When CHNH2* dissociation to NH2* + CH* on Si-terminated MoSi2(112) (tetragonal phase) is calculated with harmonic transition-state theory on RPBE//rev-vdW-DF2 (remark: the surface itself rearranges), the log10 k_fwd (s⁻¹) at 200 °C is 4.7, the log10 k_fwd (s⁻¹) at 300 °C is 6.1, the log10 k_fwd (s⁻¹) at 400 °C is 7.1 and the log10 kb (s⁻¹ per site, unit coverages) at 300 °C is -7.5.